compound, case, functional, remark, result
near-interfacial H_i defect in an a-Al2O3/a-InGaZnO4 stack, "amorphous InGaZnO4 layer, 2.2 Å away from interface 2, bonded to 1 oxygen when the charge is +1 and to 1 indium when it is -1", HSE06, one site in one model; one charge is only metastable; the glass itself may hold the carrier; this method missed its lab check, (+1/-1) charge transition level above the VBM of amorphous InGaZnO4 3.46 eV; depth of the (+1/-1) defect level below the conduction band edge of amorphous InGaZnO4 -0.83 eV; (+1/-1) charge transition level above the VBM of amorphous Al2O3 3.35 eV; depth of the (+1/-1) defect level below the conduction band edge of amorphous Al2O3 2.09 eV
single oxygen vacancy with an added NH unit near the amorphous SiO2/amorphous InGaZnO4 heterointerface, distance from interface 1 into the amorphous InGaZnO4: 1.3 Å, TASK, one site in one model; one charge is only metastable; the glass itself may hold the carrier; includes a wider rearrangement of the stack; the same calculation in HSE06 missed its lab check, (+1/0) charge transition level above the VBM of amorphous InGaZnO4 -0.14 eV